pristine Mo(110) against AlN(0001) whose top-layer Al atoms carry NH₂ (75%) or NH₃ (25%), initial uptake of Mo(C6H6)2 with no inhibitor, partial pressure of the precursor: 10 Pa by transition-state theory on r2SCAN+rVV10 (no better than guessing on published processes) (remark: this method missed its lab check on sticking probabilities; first steps on ideal surfaces, not a film's selectivity; this approach missed its lab check on selectivity; uptake on AlN is rough; uptake on Mo(110) may be too high) → log10 of the uptake rate on Mo(110) over that on AlN (150 °C) 25.1, log10 of the uptake rate on Mo(110) over that on AlN (250 °C) 21.1, log10 of the uptake rate on Mo(110) over that on AlN (350 °C) 18.4